{"formula": "wurtzite CdS", "sg": "P63mc", "case": "As on S's site", "xc": "DD-RSH-CAM", "distance from the As atom to its nearest neighbour, Cd (charge 0) [Å]": 2.59, "displacement of the As atom from the lattice site (charge 0) [Å]": 0.08}